DFT results

La2SeF2Cl2 (space group R-3m, #166); HSE06+D3(BJ); lowest optical phonon at the zone centre (negative if imaginary): 59.42 cm⁻¹
AlSc2N3 (space group I4/mmm, #139), +2.25% uniaxial deformation along [001], cell otherwise fixed; PBEsol; lowest optical phonon at the zone centre (negative if imaginary): 134.5 cm⁻¹
BiMg4AsN6 (space group Cm, #8), lattice parameters set to Mg4BiSbN6 values; PBEsol; lowest optical phonon at the zone centre (negative if imaginary): 128.1 cm⁻¹
L12 Ru3Nb (space group Pm-3m, #221), -1% [001] uniaxial strain; PBEsol; lowest optical phonon at the zone centre (negative if imaginary): 144.3 cm⁻¹
Zn4Cd3Se7 (space group R3m, #160), +1% (0001) biaxial strain; Stillinger-Weber (force field); lowest optical phonon at the zone centre (negative if imaginary): 26.26 cm⁻¹
Ti6PdSn2 (space group P-62m); MACE-MPA-0 (machine-learned potential); lowest optical phonon at the zone centre (negative if imaginary): 85.48 cm⁻¹
GaYNa2S4 (space group I-4, #82); r2SCAN; lowest optical phonon at the zone centre (negative if imaginary): 89.82 cm⁻¹; mean electronic relative permittivity: 3.904; long-wavelength refractive index (mean over directions): 1.976; birefringence (extraordinary less ordinary index): 0.005
CaMgAgY (space group F-43m); PBEsol; lowest optical phonon at the zone centre (negative if imaginary): 73.93 cm⁻¹
Li2GeSe2Te (space group Imm2, #44), -1.5% (001) biaxial strain; PBEsol; lowest optical phonon at the zone centre (negative if imaginary): 45.15 cm⁻¹
ScBa2O3F (space group P4/nmm, #129); PBEsol; lowest optical phonon at the zone centre (negative if imaginary): 45.20 cm⁻¹
Al3InP2Sb2 (space group Cm, #8), -1% (001) biaxial strain; HSE06; lowest optical phonon at the zone centre (negative if imaginary): 54.19 cm⁻¹
wurtzite InAs, -1% [11-20] uniaxial strain; PET-MAD-S 1.6 (machine-learned potential); lowest optical phonon at the zone centre (negative if imaginary): 47.55 cm⁻¹
Ca2ZrMnO6 (space group Fm-3m), on the lattice of Sr2ZrMnO6; PBEsol; lowest optical phonon at the zone centre (negative if imaginary): -192.1 cm⁻¹
Ag2Cs3Cl2Br3 (space group I4/mmm, #139), +2% [110] uniaxial strain; PBEsol; lowest optical phonon at the zone centre (negative if imaginary): 15.60 cm⁻¹; mean electronic relative permittivity: 3.220; long-wavelength refractive index (mean over directions): 1.795
CsNaHgTe2 (space group I-4m2); PET-OMat-S (machine-learned potential); lowest optical phonon at the zone centre (negative if imaginary): 36.69 cm⁻¹
2H-NiBaO3, -3% [0001] uniaxial strain; PBEsol; lowest optical phonon at the zone centre (negative if imaginary): 45.71 cm⁻¹
SbO2At (space group Cmcm, #63), -2% (001) biaxial strain; r2SCAN+D3(BJ); lowest optical phonon at the zone centre (negative if imaginary): -34.26 cm⁻¹
Li3H2F (space group Immm, #71); PET-MAD-S 1.6 (machine-learned potential); lowest optical phonon at the zone centre (negative if imaginary): 276.6 cm⁻¹
Al5InP3N3 (space group P3m1, #156); PET-MAD-S 1.6 (machine-learned potential); lowest optical phonon at the zone centre (negative if imaginary): 52.44 cm⁻¹
Pb2SrRb2Se4 (space group C2/m, #12); HSE06; lowest optical phonon at the zone centre (negative if imaginary): 21.85 cm⁻¹
TlAsSe2 (space group R3m, #160); LC-ωPBE+SOC; lowest optical phonon at the zone centre (negative if imaginary): -134.3 cm⁻¹
YVOSe2 (space group C2/m), at 2.5 GPa; PBEsol; lowest optical phonon at the zone centre (negative if imaginary): 81.21 cm⁻¹
cubic perovskite FeLaO3; HSE06; lowest optical phonon at the zone centre (negative if imaginary): -85.68 cm⁻¹
Sn3Ge2C (space group I-4m2, #119); HSE06; lowest optical phonon at the zone centre (negative if imaginary): 52.45 cm⁻¹
Sr3BaO4 (space group Pm-3m, #221); optB88-vdW; lowest optical phonon at the zone centre (negative if imaginary): 90.44 cm⁻¹
open-framework Si (Si24) (space group Cmcm), +1.6% uniaxial strain along [010], other dimensions held; GFN1-xTB (tight binding); lowest optical phonon at the zone centre (negative if imaginary): 48.94 cm⁻¹
Ca2Sb2O7 (space group C2/m, #12); r2SCAN; lowest optical phonon at the zone centre (negative if imaginary): 84.52 cm⁻¹
ZnAu2CaSr (space group Imm2, #44); PBEsol; lowest optical phonon at the zone centre (negative if imaginary): 57.58 cm⁻¹
PdPtFeTa (space group I-4m2, #119); PBEsol; lowest optical phonon at the zone centre (negative if imaginary): 120.2 cm⁻¹
CsKCdO2 (space group C2/m); r2SCAN; lowest optical phonon at the zone centre (negative if imaginary): 34.76 cm⁻¹
Sc2ZrGaC (space group P4/mmm); MACE-MPA-0 (machine-learned potential); lowest optical phonon at the zone centre (negative if imaginary): 106.3 cm⁻¹
HfSi2C3 (space group Pmm2); PET-OMAD-S (machine-learned potential); lowest optical phonon at the zone centre (negative if imaginary): 71.68 cm⁻¹